First-principles data

At the B3LYP-D4/C-PCM level, the aqueous oxidation of the Ge-Ge bond of GeH2-Ge on an edge of a ten-atom cage cut from germanium and capped with H, as on a (100) face (a cluster model of germanium) by H2O2 (3 further explicit waters, etchant at 1 mol/L, one-step oxidation) (remark: this method missed its lab check; B3LYP-D4 and ωB97M-V disagree, so the saddle may be misplaced; ωB97M-V's barriers for Ge and SiGe are far above those from measured etch rates) shows a G(top) − G(bottom) at 25 °C for the two points that set the ωB97M-V barrier of 138.9 kJ mol⁻¹.
At the r2SCAN+rVV10 level, the band of the Si-O stretch of OH bonded to Si (mixed with the bend of OH bonded to Si; motion of the slab's own bonds; 5 modes per cell) at the reacting site before the step O-H* + SiH3(NiPr2) → O-SiH3* + HNiPr2 on Q³ α-cristobalite SiO2(101) surface (4.9 SiOH nm⁻²) (1.6 nm² cell) (remark: not checked against measurements) shows an infrared intensity per cell for polarization perpendicular to the surface of 370 km/mol.
According to r2SCAN on HSE06 geometries, a Ti atom occupying a Hf lattice site neighboring a S atom occupying an O lattice site in monoclinic hafnium oxide [P2_1/c, monoclinic] (charge -2, spin 1, on the O site with 3 Hf at a mean 2.08 Å, about C1 symmetry, nucleus: O with 3 Hf at 2.10 to 2.19 Å and 1 Ti at 2.28 Å, 2.28 Å from the atom with the most spin) has a spin density integrated over the atom's Voronoi cell of 0.028 electrons.
At the DLPNO-CCSD(T)/CBS//B3LYP-D4 plus ωB97M-V/SMD solvation level, the HF2⁻-induced splitting of the Si–N bond of the water-solvated silicon nitride cluster Si(NH2)3-NH2 (2 further explicit waters, etchant at 1 mol/L, associative path) (remark: this method missed its lab check; the change with temperature is unreliable; ωB97M-V's Si-N barriers are far below those from measured etch rates) shows a lg(k/s⁻¹) per bond from Eyring theory at 80 °C and c(etchant) = 1 mol/L of 4.4.
At the PBE0-D3(BJ)//ωB97X-D3(BJ) level, the gas-phase dissociative ionization e⁻ + Zr(OMe)4(SMe2) → Zr(OMe)3(SMe2) + OCH3⁺ (rearranged) + 2 e⁻ (remark: not checked against measurements) shows a thermodynamic energy threshold E_thr at 0 K of 11.97 eV.
According to r2SCAN, an added nitrogen atom in amorphous Ti35Si22N43 (in one cell, at the highest saddle of the easiest endless path, with nearby atoms Si 1.71, Ti 1.92, Ti 2.15 Å away, without zero-point energy) (remark: not checked against measurements; a most stable site has a host atom moved to another place, and a lower one may have been missed; exchange with the host's own atoms wasn't searched, and may be easier; for H in metallic glasses such barriers are mostly above the measured ones; a learned potential made the glass) has an activation energy for diffusion of 3.24 eV.
At the r2SCAN+rVV10//rev-vdW-DF2 level, O3* dissociation to O2* + O* on PF3/Ru(0001) with 2.9 PF3 species/nm² (1.02 nm² cell) (remark: the same calculation in rev-vdW-DF2 missed its lab check on clean surfaces' barriers; an adsorbed state may be short-lived; no saddle was found on the path) shows a proposed-path peak energy vs. separately adsorbed products of 7.00 eV.
At the RPBE//rev-vdW-DF2 level, the reaction CCHCHCHCCHCHC* → CHCHCHC* + CCHCHC* on Rh(111) precovered with 6.0 O per nm² (1.01 nm² cell) (remark: the layer rearranges into a higher form than its reference, and a lower one may exist) shows an ETS − EIS, with the adsorbed reactant as initial state of 1.10 eV.